- orthorhombic KCuO (#63): SevenNet-l3i5 (machine-learned potential) heat of formation -1.0 eV/atom
- HgRhF6 (R-3): vdW-DF-cx (remark: doubtful: it includes the strain energy of another functional's geometry) heat of formation -1.6 eV/atom
- hexagonal Ta2Nb3CN4 (#187): r²SCAN heat of formation -1.1 eV/atom
- rhombohedral Rb2InBiCl6 (#146): PBEsol heat of formation -1.4 eV/atom
- monoclinic ordered Mg0.25Cd0.25Hg0.25Zn0.25Se (#6): MACE-MPA-0 (machine-learned potential) heat of formation -0.7 eV/atom
- rhombohedral ordered GeS0.4Se0.4Te0.2 (#160): revTPSS (remark: doubtful: it includes the strain energy of another functional's geometry) heat of formation -0.2 eV/atom
- MgYPt4 (F-43m): r²SCAN heat of formation -1.0 eV/atom
- monoclinic ordered PbZnSe0.5S0.5Te (#6): PBEsol heat of formation -0.4 eV/atom
- tetragonal ordered Sr0.5Ca0.5La2CSn (#139): vdW-DF-C09 (remark: doubtful: it includes the strain energy of another functional's geometry) heat of formation -0.5 eV/atom
- tetragonal MgGeBi2 (#122): r²SCAN heat of formation 0.0 eV/atom
- tetragonal BaLaAuO4 (#107): PBEsol+D3(BJ) (remark: doubtful: it includes the strain energy of another functional's geometry) heat of formation -2.0 eV/atom
- rhombohedral ZrOHI (#166): r²SCAN+rVV10 (remark: doubtful: it includes the strain energy of another functional's geometry) heat of formation -1.9 eV/atom
- IrSbAs (P21/c): LDA (remark: doubtful: it includes the strain energy of another functional's geometry) heat of formation -0.4 eV/atom
- Ca6MgCd3In2 (I4mm): SevenNet-l3i5 (machine-learned potential) heat of formation -0.4 eV/atom
- LaTi2Ga4 (I4/mmm): SOGGA heat of formation -0.6 eV/atom
- trigonal Pd2AuSn2 (#164): r²SCAN heat of formation -0.4 eV/atom
- tetragonal TaW3V4Ge4 (#107): PBEsol heat of formation -0.1 eV/atom
- orthorhombic W2IrCu (#65): r²SCAN heat of formation 0.1 eV/atom
- tetragonal BaSr2Y (#123): r²SCAN heat of formation 0.2 eV/atom
- orthorhombic Ta4CN3 (#25): MACE-MPA-0 (machine-learned potential) heat of formation -0.9 eV/atom
- trigonal Mg2HgZn3S6 (#156): optB88-vdW (remark: doubtful: it includes the strain energy of another functional's geometry) heat of formation -1.0 eV/atom
- monoclinic HgBi2F8 (#12): HSE06 heat of formation -2.2 eV/atom
- L10 VPt: PET-OMat-S (machine-learned potential) heat of formation -0.6 eV/atom
- rhombohedral Pb3Mg2S3Se2 (#160): LDA heat of formation -0.9 eV/atom
- Ir2PtCuAl2 (C2): r²SCAN heat of formation -0.5 eV/atom
- monoclinic ZrTiAs2O (#12): r²SCAN heat of formation -1.6 eV/atom
- orthorhombic Ti3Ru4Pt (#47): r²SCAN heat of formation -0.6 eV/atom
- KNaLiAs (R3m): PBEsol+D3(BJ) (remark: doubtful: it includes the strain energy of another functional's geometry) heat of formation -0.4 eV/atom
- hexagonal W2V3C5 (#187): OFR2 (remark: doubtful: it includes the strain energy of another functional's geometry) heat of formation -0.2 eV/atom
- Ag2HSeI (P21/m): r²SCAN heat of formation -0.2 eV/atom
- RhSn2 (Fm-3m): PBEsol heat of formation -0.4 eV/atom
- cubic PtCu2Al (#216): LDA heat of formation -0.5 eV/atom